crystal  symmetry  case  method  remark  result
As1 Sn1(10$\bar{1}$0) surface  P6$_3$/mmc  3.4 Å film  HISS  -  N(E) within ~0.2 eV of E$_F$ 0.380 states/eV per atom
Ba4 Bi1 Se2  I4$_1$/amd  neutral Bi monovacancy, 28-atom cell  hybrid DFT (HSE06)  doubtful: the average over energy may be far from the value at the Fermi level itself, and can even change the other way  N(E) within ~0.4 eV of E$_F$ 0.693 states/eV per atom
CaLaPdAu  F-43m  (110) surface, 5.1 Å film  rMS-RPBEl  -  N(E) within ~0.2 eV of E$_F$ 0.770 states/eV per atom
ordered In$_{0.25}$Al$_{0.75}$As$_{0.25}$Sb$_{0.75}$  Cm  -  hybrid DFT (HSE06)  -  mean atomic volume 28.9 Å^3/atom
CaRhP  I41md  -  PET-MAD-S 1.6 (machine-learned potential)  without LO-TO splitting  highest phonon wavenumber at q = 0 (without LO–TO splitting) 377 cm-1
Al1 Mo3 Nb1 W1  Cm  -  PET-OMat-S (machine-learned potential)  -  ΔH$_f$ -0.07 eV atom⁻¹
Bi3 O1 Sr5  Fmmm  -  hybrid DFT (HSE06)  -  N(E) within ~0.4 eV of E$_F$ 0.113 states/eV per atom
Ba2 Ga1 Pd4 Sb3  P$\bar{4}$m2  neutral Sb monovacancy (4-fold site), 30-atom cell, from the pure elements  PET-OMat-S (machine-learned potential)  -  formation energy 1.91 eV
Nb3 Sb2 Te5  I$\bar{4}$3m  Sn substitutional on Sb, 1 in 8  optB86b-vdW  doubtful: it includes the strain energy of another functional's geometry  substitution energy E$_{sub}$ 0.60 eV
Pt5NiGeSi2  Cm  -  optB86b-vdW  -  N(E) within ~0.4 eV of E$_F$ 0.289 states/eV per atom
Bi1 S4 Sc1 Tl2  P2/m  Cd substitutional on Bi, 1 in 4  mBEEF  doubtful: it includes the strain energy of another functional's geometry  substitution energy E$_{sub}$ 0.39 eV
K2PtCl6-type Rb$_2$HfCl$_6$  -  neutral H interstitial, 36-atom cell, from the pure elements  DFT-PBEsol  -  formation energy 2.55 eV
CaCuO2  P4/mmm  N substituting for O, 1 in 16  DFT (LDA)  -  N(E) within ~0.4 eV of E$_F$ 0.324 states/eV per atom
Ca1 Hf3 N4  P6$_3$/mmc  neutral N interstitial, 48-atom cell  MS-B86bl  -  N(E) within ~0.4 eV of E$_F$ 0.207 states/eV per atom
Ge1 La1 P1 Ru2  I4mm  -  PET-OMat-S (machine-learned potential)  without LO-TO splitting  highest phonon wavenumber at q = 0 (without LO–TO splitting) 348 cm-1
Ba4SiCl4  C2/m  K substituting for Ba (next to 4 Cl and 2 Si), 1 in 12  mBEEF  doubtful: it includes the strain energy of another functional's geometry  substitution energy E$_{sub}$ 1.19 eV
As1 Cu1 In2 Se2(100) surface  I$\bar{4}$m2  4.2 Å film  GAM  -  theoretical smallest valence-to-conduction band gap at the same k-point 0.578 eV
Cu2 In1 Ir1 Sc4  C2/m  -  vdW-DF2  -  theoretical band gap E$_g$ 0.00 eV
Ga1 La3 Mn1 S7  P6$_3$  Se substitutional on S (site 1 of 3), 1 in 14  BEEF-vdW  not the ground state  theoretical width of the largest electronic gap close to E$_F$ 0.691 eV; theoretical highest occupied to lowest unoccupied eigenvalue gap 0.691 eV
BaZnIn3  I4mm  (100) surface, 9.4 Å film  r2SCAN+rVV10  -  N(E) within ~0.2 eV of E$_F$ 0.566 states/eV per atom
CsH$_6$AsC$_2$Se$_2$  C2/c  -  DFT (LDA)  -  theoretical width of the largest electronic gap close to E$_F$ 2.214 eV; theoretical highest occupied to lowest unoccupied eigenvalue gap 2.214 eV
PtRh2S4  I41/amd  Se substituting for S, 1 in 16  DFT (LDA)  -  N(E) within ~0.4 eV of E$_F$ 0.534 states/eV per atom
Be1 S4 Zn3  Fmm2  -  MACE-MPA-0 (machine-learned potential)  -  mean atomic volume 18.6 Å^3/atom
Hf2 Ni1 Si2(100) surface  P4/mbm  9.2 Å film  DFT-PBEsol  -  work function φ 3.75 eV